Q: What does DFT (PBEsol) give for Cd$_{4}$HgZnS$_{6}$ (No. 156) (on the lattice of Cd4HgZnSe6)?
A: The compression modulus is 32 GPa.

Task: estimate the GFN1-xTB (tight binding) result for B$_{6}$As$_{5}$Sb (No. 6).
Answer: compression modulus 151 GPa

Task: estimate the EAM (force field) result for CuNi (No. 51).
Answer: compression modulus 128 GPa

Q: What does EAM (force field) give for TaW$_{2}$Mo$_{5}$ (No. 123)?
A: The compression modulus is 277 GPa.

Task: estimate the DFT (PBEsol) result for Zr$_{2}$CoNiPb$_{2}$ (No. 115).
Answer: compression modulus 124 GPa

Task: estimate the MACE-MPA-0 (machine-learned potential) result for TiNi$_{2}$B$_{4}$ (No. 71).
Answer: compression modulus 239 GPa

Q: What does MACE-MPA-0 (machine-learned potential) give for SrCaBi6 (Amm2)?
A: The compression modulus is 43 GPa.

Q: What does PET-OMAD-S (machine-learned potential) give for ordered Mg$_{0.5}$Hg$_{0.5}$Te (No. 31)?
A: The compression modulus is 37 GPa.

When AgGaSe2 (chalcopyrite, I-42d) is measured, the bulk modulus is 65 GPa.
Q: What does DFT (r2SCAN) give for AgGaSe$_{2}$ (No. 84)?
A: The compression modulus is 9 GPa.

Task: estimate the DFT (r2SCAN) result for MgZr$_{3}$N (No. 221).
Answer: compression modulus 133 GPa

Q: What does rev-vdW-DF2 give for AlTe2 (P-1)?
A: The compression modulus is 19 GPa.

Q: What does PET-OMat-S (machine-learned potential) give for Co2Sb3 (R-3c)?
A: The compression modulus is 97 GPa.

Task: estimate the hybrid DFT (HSE06) result for LiHfCoGe (No. 216).
Answer: compression modulus 156 GPa

Task: estimate the SevenNet-0 (machine-learned potential) result for ScSiO (No. 166).
Answer: compression modulus 118 GPa

Task: estimate the MACE-MPA-0 (machine-learned potential) result for SnSiGe2 (Pmm2).
Answer: compression modulus 63 GPa

Experiment gives unstrained LiNbO3 (R3c) a bulk modulus of 115.4 GPa (single crystal, 298 K, constant E, Reuss value from measured single-crystal elastic constants).
Task: estimate the DFT (r2SCAN) result for LiNbO$_{3}$ (No. 167) (on the lattice of LiUO3).
Answer: compression modulus 55 GPa